Computed values

Calculations on hcp palladium with rev-vdW-DF2 yield an average Fermi velocity of 2.442 10⁵ m/s. Calculations on rhombohedral germanium(II) selenide (R3m, #160) with optB88-vdW yield a minimum optical phonon frequency ω_min at the Γ point (imaginary modes negative) of 103.2 cm-1. With DFT (r2SCAN), we obtain for HfNb2N3 (I4/mmm, #139) ((110)-plane biaxial strain: +1%) a strain perpendicular to the (110) plane of -0.384 %. With AM05, we obtain for 4H-zinc monosulfide (P6_3mc, #186) ((0001)-plane biaxial strain: +1.6%) a total energy per atom referenced to zero strain of 4.395 meV per atom and an average in-plane stress (σxx + σyy)/2 (tensile > 0) of 2.381 GPa. With PET-MAD-S 1.6 (machine-learned potential), we obtain for Nb7Mo (Pm-3, #200) a longitudinal wave speed cL in a polycrystal of 4.856 km/s, a transverse elastic wave velocity in the polycrystal of 2.382 km/s and a θD from elastic constants of 304.1 K. Calculations on ordered Hf0.5Zr0.5Se2 (P2_1/m, #11) with DFT (PBE) yield an average volume per atom of 23.5 Å³/atom. With DFT (PBE), we obtain for gallium mononitride (Fm-3m, #225) (at the lattice parameters of ScN) a bulk modulus B of 85 GPa. Experiment gives GaN (NaCl type, Fm-3m) a bulk modulus of 208 GPa (bulk material, high-pressure phase, high-pressure X-ray diffraction). Calculations on ZrO2 (P42/nmc) (at 1.5 GPa) with DFT (r2SCAN) yield a static εr of 49.8. In experiments on ZrO2 (tetragonal, P42/nmc) at ambient pressure, the static permittivity is 26 (ceramic, 298 K, at 100 kHz). Calculations on GeSi2O6 (C2, #5) (under uniaxial strain of -3% in the [100] direction, other dimensions fixed) with DFT (PBE) yield a nearest-neighbor distance averaged over all atoms of 1.655 Å, a distance from oxygen to the closest atom in its first coordination shell of 1.637 Å and a maximum first-shell O–neighbour separation r_max of 1.768 Å. With DFT (r2SCAN), we obtain for Pb3Sn2Se2Te3 (I4mm) (-3% uniaxial strain along [110]) a mh* (harmonic average over directions) of 0.160 m0. With DFT (r2SCAN), we obtain for wurtzite zinc monoxide a minimum optical phonon frequency ω_min at the Γ point (imaginary modes negative) of 92.25 cm-1. Calculations on HfCO4 (Pmmm, #47) (5 GPa) with MACE-MPA-0 (machine-learned potential) yield an average volume per atom of 10.1 Å³/atom. With DFT (PBEsol), we obtain for HfZrO4 (R-3m) a formation enthalpy of -3.55 eV/atom. Calculations on Ce2BiO2 (I4/mmm, #139) with DFT (PBEsol) yield a formation enthalpy of -2.62 eV/atom. Calculations on ZrNiSi2 (Pmn2_1, #31) (under biaxial strain of +1.6% in the (001) plane, other dimensions fixed) with MACE-MPA-0 (machine-learned potential) yield a total energy per atom referenced to zero strain of 8.253 meV per atom and an average in-plane stress (σxx + σyy)/2 (tensile > 0) of 5.517 GPa. Calculations on ZrMoSiN (R3m, #160) with MACE-MPA-0 (machine-learned potential) yield a minimum optical phonon frequency ω_min at the Γ point (imaginary modes negative) of 106.1 cm-1. Calculations on In2Ga3AlP6 (Cm) (+1.5% uniaxial strain along [010]) with SCAN yield a calculated minimum direct band gap of 1.526 eV. Calculations on CuCNO (R3m, #160) with DFT (r2SCAN) (remark: doubtful: it includes the strain energy of another functional's geometry) yield a formation enthalpy of -0.16 eV/atom. Calculations on CsPbSnI5 (Fmmm, #69) (uniaxially strained by +0.5% along [010]) with DFT (PBE) yield a unit-cell parameter a of 12.94 Å, a length of lattice vector b of 13.02 Å, a cell length c of 16.98 Å, a crystallographic density Dx of 5.081 g cm⁻³, a nearest-neighbor distance averaged over all atoms of 3.223 Å and a distance from cesium to the closest atom in its first coordination shell of 4.043 Å. With PBE+U, we obtain for Rb4Mg3NiF12 (Cmmm, #65) a calculated Eg sampled on the k-grid (possibly larger than the full-zone gap, set to 0 when less than 0.1 eV) of 5.19 eV. With rVV10, we obtain for WRe3O12 (Pmm2) (-0.8% uniaxial strain along [100]) a total energy per atom referenced to zero strain of 0.556 meV per atom and a uniaxial stress (tension positive) of -1.849 GPa. With r2SCAN+rVV10, we obtain for chromic anhydride (Ama2, #40) a calculated E_gap of 2.20 eV. When it is measured, the optical gap is 2.0 eV. Calculations on VNb2CN2 (Immm) with DFT (PBEsol) (remark: doubtful) yield a calculated E_gap of 0.00 eV. Calculations on WMo5C6 (Amm2, #38) (uniaxially strained by -1% along [001]) with DFT (PBEsol) yield an average volume per atom of 10.1 Å³/atom.